Relaxed structures from a DFT study of interstitial H near the interface of Al2O3 on Ge(001)

They can include metastable forms and reference structures, such as a clean host or a free molecule. Learned potentials proposed many of the starting structures, and made any amorphous part.

A periodic cell (Al52Ge96H5O90, charge -1), relaxed in r2SCAN:
243
Lattice="11.3521 0 0 0 11.3521 0 0.9681 0.4424 29.8057" pbc="T T T"
O 8.514 8.742 0.071
Ge 5.011 10.58 0.408
Ge 2.049 1.953 0.514
Ge 4.39 4.229 0.481
Ge 7.468 1.423 0.679
Ge 10.578 4.883 0.723
Ge 1.063 6.54 0.808
Ge 7.45 7.444 0.835
Ge 9.87 9.704 0.874
Ge 3.345 0.322 1.884
Ge 5.967 2.936 1.909
Ge 0.279 3.034 1.903
Ge 3.066 5.741 1.948
Ge 5.815 8.806 1.965
Ge 8.838 5.855 2.1
Ge 0.228 8.469 2.069
Ge 8.759 0.064 2.176
Ge 1.738 10.124 3.207
Ge 4.449 7.262 3.322
Ge 10.263 1.558 3.375
Ge 7.322 4.413 3.361
Ge 4.622 1.604 3.491
Ge 1.743 4.309 3.451
Ge 7.317 10.009 3.53
Ge 10.175 7.235 3.619
Ge 0.342 0.136 4.757
Ge 8.78 2.979 4.772
Ge 5.915 5.86 4.766
Ge 3.063 8.689 4.753
Ge 5.965 0.139 4.9
Ge 3.146 2.954 4.894
Ge 0.301 5.75 4.863
Ge 8.754 8.657 4.96
Ge 4.54 4.439 6.248
Ge 10.196 4.364 6.24
Ge 1.679 7.251 6.233
Ge 4.495 10.064 6.227
Ge 10.232 10.115 6.244
Ge 1.709 1.522 6.255
Ge 7.394 1.574 6.268
Ge 7.324 7.21 6.282
Ge 0.264 2.949 7.639
Ge 8.782 5.793 7.65
Ge 3.111 0.118 7.668
Ge 8.817 0.166 7.683
Ge 5.951 3.001 7.665
Ge 3.111 5.844 7.661
Ge 0.252 8.651 7.663
Ge 5.915 8.665 7.652
Ge 4.517 1.556 9.084
Ge 10.221 1.579 9.104
Ge 1.684 4.377 9.055
Ge 7.386 4.399 9.08
Ge 10.18 7.214 9.095
Ge 4.519 7.265 9.079
Ge 1.677 10.075 9.063
Ge 7.351 10.081 9.068
Ge 5.961 5.843 10.446
Ge 5.962 0.17 10.508
Ge 11.648 0.156 10.484
Ge 3.063 2.944 10.511
Ge 8.792 2.992 10.503
Ge 11.626 5.776 10.496
Ge 8.747 8.649 10.497
Ge 3.087 8.678 10.468
Ge 4.54 4.413 11.807
Ge 10.187 10.117 11.838
Ge 7.389 1.597 11.932
Ge 7.319 7.227 11.944
Ge 1.687 7.251 11.866
Ge 4.475 10.108 11.886
Ge 1.648 1.533 12.015
Ge 10.233 4.342 11.961
Ge 3.147 5.82 13.213
Ge 11.614 8.71 13.217
Ge 8.871 0.197 13.311
Ge 5.952 3.077 13.276
Ge 8.797 5.792 13.314
Ge 5.823 8.664 13.309
Ge 3.096 11.456 13.421
Ge 11.481 2.82 13.508
Ge 7.289 10.169 14.533
Ge 1.73 4.387 14.574
Ge 10.161 7.367 14.626
Ge 4.609 1.601 14.701
Ge 7.496 4.307 14.799
Ge 4.473 7.172 14.79
Ge 1.54 10.054 14.806
Ge 10.133 1.347 15.154
Ge 11.711 5.95 15.807
Ge 6.402 0.565 15.936
Ge 8.57 8.726 15.946
Ge 3.403 3.3 15.988
Ge 6.333 6.093 16.012
Ge 2.743 8.36 16.117
Ge 8.077 2.384 16.362
O 7.483 7.412 16.56
Ge 0.676 11.569 16.553
O 4.293 4.437 16.925
O 1.417 7.111 16.855
H 1.871 1.677 17.03
H 11.005 5.219 16.969
O 9.094 9.591 17.348
H 5.859 11.472 17.278
O 2.408 2.509 17.39
O 6.571 3.132 17.41
O 3.504 9.125 17.468
O 6.138 5.942 17.814
O 11.726 10.615 17.996
O 8.791 2.212 18.107
O 6.448 9.248 18.207
Al 5.492 4.356 18.306
Al 6.667 7.483 18.549
Al 1.014 6.705 18.6
Al 4.743 9.191 18.653
Al 1.681 3.293 18.773
O 1.828 5.101 18.775
Al 7.1 2.371 18.978
Al 8.471 9.431 18.981
O 11.333 3.125 19.09
O 5.815 1.253 19.221
O 10.743 6.178 19.344
O 8.196 7.661 19.39
O 1.357 8.162 19.422
Al 11.797 9.652 19.426
Al 9.834 2.193 19.607
O 5.073 7.711 19.563
O 4.442 4.692 19.721
O 6.73 3.93 19.776
O 10.132 9.154 19.857
O 4.448 10.398 19.918
O 7.76 10.637 20.071
Al 11.072 4.618 20.188
Al 6.056 11.24 20.178
O 2.503 3.062 20.294
Al 2.82 4.949 20.331
Al 9.801 7.446 20.337
O 8.106 1.842 20.39
O 10.277 0.694 20.604
O 1.386 10.681 20.707
O 9.712 3.725 20.809
Al 5.649 4.398 21.099
Al 3.123 10.477 21.097
O 1.076 5.026 21.244
O 3.065 6.527 21.153
Al 4.598 7.515 21.264
Al 8.547 11.64 21.389
Al 8.322 3.081 21.646
O 5.698 6.102 21.643
Al 11.641 0.415 21.669
O 11.167 7.385 21.73
O 8.79 6.94 21.815
Al 2.744 2.392 21.911
Al 1.438 6.673 21.881
O 3.464 0.654 22.032
O 3.528 8.988 22.011
O 6.27 11.466 21.981
O 4.554 3.326 22.061
O 6.246 8.471 22.126
O 0.983 1.879 22.342
Al 7.093 6.935 22.284
O 7.217 4.185 22.396
O 8.765 1.641 22.621
O 8.508 10.304 22.704
Al 4.93 0.577 23.061
Al 10.049 7.088 23.062
Al 6.765 9.84 23.117
O 11.278 10.87 23.173
O 2.589 3.235 23.534
O 1.699 6.732 23.567
Al 4.315 3.458 23.818
Al 3.852 9.051 23.766
O 5.119 10.359 23.881
O 7.404 6.421 23.964
Al 9.766 10.23 23.999
Al 0.905 2.674 24.072
Al 7.11 4.57 24.14
O 10.386 5.765 24.23
O 10.004 8.434 24.194
O 4.859 1.82 24.304
Al 8.865 1.817 24.325
O 4.438 7.584 24.394
O 10.299 2.873 24.452
O 7.379 2.751 24.623
O 5.307 4.765 24.552
O 2.59 10.004 24.645
Al 1.051 10.899 24.577
Al 12.141 5.916 24.705
O 7.144 9.096 24.848
O 9.034 11.547 25.027
O 1.32 1.217 25.075
O 0.878 4.233 25.185
Al 9.943 4.39 25.403
Al 7.656 7.448 25.384
Al 4.904 6.335 25.451
O 11.219 10.049 25.597
O 8.164 4.708 25.707
Al 10.726 8.235 25.952
Al 5.187 1.458 26.055
O 12.026 6.96 26.136
O 6.585 11.713 26.195
Al 6.428 9.955 26.281
Al 7.311 3.234 26.373
O 9.055 7.617 26.426
Al 3.252 10.132 26.369
O 3.731 0.567 26.452
O 6.346 6.87 26.477
O 2.766 3.085 26.665
O 3.771 5.869 26.727
Al 2.135 1.426 26.785
O 5.657 2.964 26.838
Al 8.397 11.658 26.765
O 8.514 2.129 26.949
Al 0.917 3.826 26.964
O 2.761 8.492 26.961
O 4.883 9.582 26.961
O 10.458 4.041 27.058
O 1.702 10.952 27.233
Al 2.145 6.819 27.271
O 7.921 9.938 27.339
O 11.943 2.155 27.504
Al 11.273 10.553 27.451
Al 3.467 4.337 27.62
O 9.992 11.724 27.6
O 10.725 8.883 27.668
Al 10.149 2.261 27.786
O 1.777 5.076 27.872
Al 8.992 8.646 27.965
Al 6.4 6.807 28.284
Al 3.883 8.595 28.436
O 6.234 5.168 28.866
O 8.003 7.435 28.905
H 5.538 10.542 28.858
O 2.622 1.343 28.973
O 2.544 7.317 28.971
Al 2.142 11.022 29.005
O 5.251 7.773 29.071
H 10.963 5.066 29.153
O 11.778 10.78 29.311
O 9.618 2.598 29.445
O 3.951 3.763 29.363
O 3.307 9.903 29.457
O 7.316 0.749 29.642

A periodic cell (Al52Ge96H5O90, charge +1), relaxed in r2SCAN:
243
Lattice="11.3521 0 0 0 11.3521 0 0.9681 0.4424 29.8057" pbc="T T T"
O 8.524 8.763 0.09
Ge 5.028 10.571 0.421
Ge 2.074 1.959 0.51
Ge 4.408 4.229 0.474
Ge 7.497 1.417 0.695
Ge 10.598 4.872 0.716
Ge 1.078 6.533 0.808
Ge 7.468 7.451 0.83
Ge 9.889 9.716 0.874
Ge 3.362 0.317 1.885
Ge 5.986 2.933 1.909
Ge 0.303 3.029 1.901
Ge 3.086 5.734 1.945
Ge 5.834 8.796 1.975
Ge 8.857 5.851 2.09
Ge 0.249 8.468 2.064
Ge 8.781 0.057 2.2
Ge 1.767 10.116 3.209
Ge 4.474 7.246 3.324
Ge 10.297 1.549 3.379
Ge 1.767 4.297 3.45
Ge 7.351 4.405 3.36
Ge 4.648 1.59 3.492
Ge 7.341 9.989 3.539
Ge 10.197 7.225 3.613
Ge 0.374 0.128 4.766
Ge 8.813 2.967 4.77
Ge 5.942 5.846 4.77
Ge 3.092 8.674 4.752
Ge 5.992 0.122 4.901
Ge 3.168 2.937 4.891
Ge 0.325 5.737 4.857
Ge 8.778 8.634 4.966
Ge 10.23 4.347 6.242
Ge 4.564 4.418 6.241
Ge 1.709 7.231 6.226
Ge 4.531 10.04 6.229
Ge 10.262 10.096 6.237
Ge 1.746 1.508 6.276
Ge 7.43 1.554 6.262
Ge 7.353 7.185 6.296
Ge 5.982 2.979 7.647
Ge 0.282 8.631 7.649
Ge 8.85 0.14 7.68
Ge 0.293 2.938 7.661
Ge 3.138 5.821 7.656
Ge 8.814 5.76 7.658
Ge 5.943 8.638 7.668
Ge 3.155 11.439 7.677
Ge 4.579 1.528 9.077
Ge 10.251 1.544 9.11
Ge 1.718 4.376 9.076
Ge 7.409 4.358 9.078
Ge 4.545 7.224 9.087
Ge 10.219 7.193 9.082
Ge 1.716 10.031 9.055
Ge 7.397 10.05 9.076
Ge 5.999 5.805 10.449
Ge 3.12 2.915 10.49
Ge 8.798 2.939 10.507
Ge 11.654 5.791 10.518
Ge 3.101 8.623 10.478
Ge 8.788 8.599 10.501
Ge 0.343 11.465 10.469
Ge 6.016 11.491 10.518
Ge 4.589 4.364 11.81
Ge 4.512 10.063 11.848
Ge 10.262 10.051 11.824
Ge 10.216 4.344 11.91
Ge 1.715 1.491 11.97
Ge 7.439 1.538 11.995
Ge 1.708 7.245 11.95
Ge 7.357 7.18 11.952
Ge 3.191 5.752 13.222
Ge 5.956 3.021 13.32
Ge 5.866 8.645 13.272
Ge 11.625 8.723 13.335
Ge 8.943 11.413 13.323
Ge 11.559 2.861 13.357
Ge 8.814 5.74 13.352
Ge 3.166 11.416 13.389
Ge 1.746 4.317 14.563
Ge 7.365 10.043 14.579
Ge 4.67 1.48 14.745
Ge 4.506 7.16 14.728
Ge 10.194 7.281 14.691
Ge 7.497 4.227 14.834
Ge 1.695 10.074 14.887
Ge 10.31 1.399 14.973
Ge 11.76 5.861 15.847
Ge 6.565 0.512 15.932
Ge 2.969 2.759 16.002
Ge 6.311 6.032 15.963
Ge 8.566 8.554 16.039
Ge 8.371 2.277 16.16
Ge 2.804 8.294 16.152
Ge 0.65 0.324 16.557
O 7.486 7.201 16.692
O 1.51 7.018 16.838
H 11.064 5.138 17.012
O 1.722 1.862 17.067
O 9.09 9.504 17.377
H 6.159 11.515 17.352
O 3.361 3.649 17.53
O 3.563 9.124 17.453
H 5.436 2.349 17.605
O 5.954 3.178 17.583
O 5.712 5.874 17.687
O 8.651 2.474 17.937
O 11.671 10.985 18.094
Al 4.846 4.416 18.242
O 6.446 9.142 18.163
Al 1.784 3.172 18.58
Al 1 6.749 18.622
Al 6.583 7.366 18.555
Al 4.761 9.172 18.68
O 1.728 5.11 18.855
Al 7.071 2.458 18.975
O 11.391 3.075 18.988
Al 8.371 9.354 19
O 5.829 1.25 19.127
O 1.286 8.325 19.192
O 10.752 6.198 19.346
O 8.132 7.565 19.384
Al 11.703 9.767 19.409
Al 9.897 2.2 19.592
O 5.034 7.673 19.574
O 10.069 9.139 19.837
O 4.421 4.724 19.855
O 4.448 10.412 19.897
O 6.9 3.829 20.085
Al 11.152 4.58 20.091
O 7.696 10.604 20.056
O 8.206 1.768 20.176
O 2.504 2.998 20.207
Al 6.032 11.283 20.186
Al 2.719 4.894 20.394
Al 9.779 7.419 20.352
O 10.301 0.669 20.589
O 9.723 3.725 20.673
O 1.373 10.685 20.696
O 2.968 6.544 21.114
Al 3.11 10.485 21.088
Al 5.666 4.429 21.219
Al 8.543 0.319 21.338
O 1.054 4.937 21.31
Al 4.53 7.514 21.291
Al 8.171 3.207 21.4
Al 11.646 0.418 21.678
O 5.645 6.142 21.694
O 11.163 7.352 21.735
O 8.764 6.973 21.829
Al 2.708 2.392 21.888
O 6.238 11.551 21.946
O 3.445 0.666 22.009
Al 1.396 6.592 21.958
O 3.518 8.997 21.997
O 4.526 3.338 22.077
O 6.247 8.511 22.12
O 0.962 1.896 22.317
Al 7.065 6.964 22.322
O 8.609 1.763 22.475
O 7.234 4.277 22.457
O 8.496 10.369 22.685
Al 4.911 0.626 23.053
Al 10.021 7.101 23.079
Al 6.763 9.873 23.119
O 11.271 10.882 23.168
O 2.548 3.259 23.505
O 1.721 6.684 23.616
Al 4.267 3.486 23.84
Al 3.854 9.087 23.761
O 5.112 10.399 23.848
O 7.385 6.467 23.999
Al 9.748 10.27 24
Al 0.865 2.694 24.055
Al 8.802 1.875 24.184
Al 7.102 4.602 24.186
O 9.987 8.465 24.185
O 4.818 1.85 24.308
O 10.368 5.789 24.253
O 10.261 2.889 24.396
O 4.441 7.617 24.375
O 5.28 4.795 24.553
O 2.582 10.018 24.642
Al 1.04 10.911 24.577
O 7.347 2.77 24.656
Al 12.112 5.919 24.75
O 7.136 9.153 24.85
O 9.006 11.633 24.97
O 1.299 1.235 25.056
O 0.839 4.229 25.194
Al 9.926 4.382 25.403
Al 4.897 6.371 25.447
Al 7.639 7.504 25.399
O 11.191 10.076 25.589
O 8.152 4.722 25.734
Al 10.715 8.26 25.958
Al 5.159 1.496 26.056
O 6.565 0.409 26.191
O 12.014 6.98 26.162
Al 6.422 10.005 26.295
O 3.718 0.577 26.445
Al 7.288 3.253 26.406
O 9.042 7.662 26.431
Al 3.247 10.142 26.37
O 6.331 6.916 26.487
O 2.767 3.09 26.627
O 3.776 5.883 26.723
Al 8.389 11.723 26.729
Al 2.121 1.438 26.754
O 5.604 3.018 26.845
Al 0.919 3.829 26.972
O 2.769 8.499 26.966
O 4.882 9.609 26.974
O 8.458 2.165 27.06
O 10.45 4.031 27.061
O 1.693 10.963 27.225
Al 2.155 6.82 27.277
O 7.922 9.994 27.332
Al 11.262 10.583 27.441
O 11.953 2.162 27.517
O 9.992 0.409 27.554
Al 3.51 4.32 27.582
O 10.718 8.919 27.673
Al 10.146 2.276 27.799
O 1.802 5.069 27.87
Al 8.982 8.694 27.96
Al 6.395 6.837 28.29
Al 3.882 8.614 28.445
O 6.258 5.193 28.876
O 8 7.477 28.906
H 5.548 10.531 28.874
O 2.639 1.354 28.98
O 2.546 7.327 28.977
Al 2.136 11.041 28.995
O 5.245 7.791 29.096
H 10.98 5.047 29.15
O 11.769 10.817 29.311
O 3.976 3.761 29.362
O 9.681 2.575 29.494
O 3.292 9.918 29.469
O 7.334 0.74 29.682

A periodic cell (Al52Ge96H5O90, charge +1), relaxed in r2SCAN:
243
Lattice="11.3521 0 0 0 11.3521 0 0.9681 0.4424 29.8057" pbc="T T T"
O 8.525 8.767 0.09
Ge 5.029 10.576 0.433
Ge 2.073 1.962 0.515
Ge 4.408 4.234 0.48
Ge 7.497 1.422 0.703
Ge 10.598 4.878 0.727
Ge 1.078 6.539 0.814
Ge 7.469 7.457 0.835
Ge 9.888 9.722 0.879
Ge 3.361 0.323 1.894
Ge 5.986 2.938 1.917
Ge 0.303 3.033 1.909
Ge 3.086 5.74 1.951
Ge 5.837 8.802 1.986
Ge 8.856 5.858 2.098
Ge 0.249 8.475 2.07
Ge 8.781 0.062 2.208
Ge 1.766 10.122 3.218
Ge 4.474 7.252 3.332
Ge 10.297 1.555 3.388
Ge 7.35 4.412 3.369
Ge 4.647 1.597 3.501
Ge 1.767 4.304 3.457
Ge 7.342 9.996 3.55
Ge 10.197 7.232 3.62
Ge 0.374 0.134 4.776
Ge 8.813 2.974 4.779
Ge 5.942 5.852 4.779
Ge 3.092 8.68 4.761
Ge 5.992 0.129 4.912
Ge 3.168 2.944 4.9
Ge 0.325 5.743 4.865
Ge 8.779 8.641 4.976
Ge 1.709 7.237 6.235
Ge 4.53 10.046 6.24
Ge 10.263 10.102 6.248
Ge 1.746 1.515 6.285
Ge 7.43 1.562 6.273
Ge 4.565 4.424 6.251
Ge 10.23 4.353 6.252
Ge 7.353 7.192 6.305
Ge 8.851 0.147 7.691
Ge 0.294 2.944 7.671
Ge 5.983 2.988 7.659
Ge 3.138 5.828 7.666
Ge 8.813 5.768 7.669
Ge 0.283 8.638 7.66
Ge 5.943 8.644 7.679
Ge 3.153 11.446 7.688
Ge 4.578 1.537 9.086
Ge 10.252 1.552 9.122
Ge 1.718 4.383 9.087
Ge 7.409 4.368 9.092
Ge 4.544 7.23 9.098
Ge 10.218 7.202 9.092
Ge 1.714 10.039 9.069
Ge 7.396 10.058 9.085
Ge 3.121 2.924 10.501
Ge 8.8 2.948 10.518
Ge 5.999 5.815 10.467
Ge 11.653 5.798 10.527
Ge 3.103 8.63 10.489
Ge 8.786 8.608 10.511
Ge 0.341 11.473 10.485
Ge 6.016 11.501 10.528
Ge 4.588 4.371 11.826
Ge 10.253 10.063 11.839
Ge 10.219 4.351 11.924
Ge 4.515 10.071 11.856
Ge 1.719 1.499 11.984
Ge 7.441 1.548 12.006
Ge 7.358 7.194 11.968
Ge 1.706 7.252 11.957
Ge 3.187 5.761 13.234
Ge 5.96 3.027 13.336
Ge 5.873 8.669 13.291
Ge 11.621 8.73 13.339
Ge 8.934 11.424 13.345
Ge 11.564 2.87 13.372
Ge 8.81 5.745 13.361
Ge 3.177 11.424 13.4
Ge 1.752 4.323 14.583
Ge 7.344 10.086 14.621
Ge 4.504 7.177 14.729
Ge 10.187 7.292 14.693
Ge 4.669 1.495 14.766
Ge 7.48 4.253 14.855
Ge 1.688 10.086 14.885
Ge 10.296 1.422 14.986
Ge 11.756 5.873 15.848
Ge 6.561 0.585 15.979
Ge 2.993 2.765 16.014
Ge 6.293 6.049 15.982
Ge 8.557 8.568 16.04
Ge 2.797 8.305 16.148
Ge 8.366 2.332 16.181
Ge 0.642 0.33 16.554
O 7.475 7.223 16.702
O 1.505 7.032 16.842
H 11.058 5.155 17.017
O 1.736 1.849 17.067
O 9.087 9.507 17.388
H 6.181 11.459 17.365
O 3.384 3.622 17.545
O 3.545 9.149 17.455
O 6.089 3.198 17.595
O 5.666 5.921 17.685
O 8.727 2.484 17.951
O 11.679 10.972 18.091
Al 4.945 4.337 18.199
O 6.435 9.155 18.191
Al 1.794 3.168 18.564
Al 1.008 6.739 18.622
Al 6.571 7.364 18.557
Al 4.741 9.163 18.676
O 1.738 5.1 18.842
H 4.952 1.411 18.911
Al 7.086 2.573 18.905
O 11.406 3.062 18.988
Al 8.378 9.338 19.005
O 1.291 8.312 19.208
O 10.76 6.183 19.349
O 5.791 1.308 19.368
O 8.124 7.56 19.39
Al 11.704 9.755 19.402
Al 9.875 2.202 19.55
O 5.021 7.69 19.592
O 4.46 4.699 19.816
O 10.07 9.128 19.844
O 4.437 10.44 19.884
O 8.155 1.758 20.141
O 6.934 3.86 20.113
Al 11.162 4.557 20.085
O 7.699 10.601 20.061
O 2.537 2.967 20.184
Al 6.045 11.168 20.294
Al 2.76 4.879 20.355
Al 9.784 7.401 20.354
O 10.289 0.678 20.578
O 9.722 3.707 20.658
O 1.365 10.687 20.693
O 2.975 6.522 21.106
Al 3.091 10.482 21.101
Al 5.67 4.444 21.212
Al 8.57 0.334 21.328
O 1.079 4.898 21.294
Al 4.516 7.503 21.295
Al 8.164 3.213 21.39
Al 11.639 0.429 21.669
O 5.646 6.153 21.7
O 11.17 7.318 21.735
O 8.765 6.977 21.832
Al 2.704 2.404 21.887
O 3.445 0.663 22.013
Al 1.401 6.546 21.951
O 3.523 8.998 21.997
O 6.224 11.511 22.008
O 4.52 3.357 22.073
O 6.26 8.532 22.124
O 0.962 1.902 22.311
Al 7.067 6.977 22.326
O 8.602 1.769 22.459
O 7.241 4.282 22.469
O 8.503 10.379 22.681
Al 4.882 0.604 23.097
Al 10.024 7.097 23.08
Al 6.769 9.879 23.149
O 11.272 10.892 23.163
O 2.548 3.256 23.51
O 1.732 6.657 23.608
Al 4.267 3.493 23.838
Al 3.844 9.075 23.772
O 5.097 10.383 23.888
O 7.382 6.476 24.003
Al 9.752 10.274 23.999
Al 0.863 2.696 24.056
Al 8.797 1.879 24.173
Al 7.103 4.606 24.189
O 9.993 8.467 24.181
O 4.814 1.856 24.315
O 10.369 5.79 24.257
O 10.259 2.89 24.387
O 4.438 7.603 24.37
O 5.281 4.795 24.559
O 2.572 10.016 24.642
Al 1.035 10.917 24.577
O 7.346 2.769 24.658
Al 12.114 5.918 24.751
O 7.142 9.158 24.861
O 9.002 11.638 24.965
O 1.299 1.239 25.057
O 0.836 4.227 25.196
Al 9.926 4.38 25.402
Al 7.638 7.505 25.407
Al 4.897 6.368 25.453
O 11.184 10.083 25.585
O 8.153 4.725 25.734
Al 10.714 8.264 25.957
Al 5.158 1.502 26.066
O 6.562 0.412 26.192
O 12.016 6.986 26.157
Al 6.42 10.01 26.306
O 3.715 0.581 26.444
Al 7.289 3.255 26.408
O 9.044 7.667 26.433
Al 3.245 10.146 26.374
O 6.329 6.919 26.492
O 2.765 3.094 26.634
O 3.774 5.886 26.729
Al 8.389 11.728 26.727
Al 2.12 1.442 26.759
O 5.607 3.021 26.851
Al 0.915 3.831 26.975
O 2.769 8.501 26.965
O 4.879 9.613 26.981
O 8.457 2.167 27.063
O 10.447 4.031 27.06
O 1.692 10.966 27.227
Al 2.151 6.825 27.28
O 7.923 10 27.336
Al 11.261 10.588 27.444
O 11.951 2.164 27.519
O 9.991 0.412 27.552
Al 3.502 4.327 27.592
O 10.72 8.922 27.672
Al 10.143 2.278 27.803
O 1.794 5.075 27.87
Al 8.984 8.699 27.966
Al 6.394 6.84 28.297
Al 3.879 8.617 28.448
O 6.259 5.196 28.881
O 7.999 7.483 28.91
H 5.552 10.533 28.887
O 2.639 1.359 28.981
O 2.541 7.333 28.979
Al 2.134 11.046 28.999
O 5.241 7.792 29.099
H 10.98 5.055 29.16
O 11.766 10.823 29.313
O 3.972 3.768 29.366
O 9.681 2.576 29.498
O 3.288 9.922 29.469
O 7.335 0.745 29.69
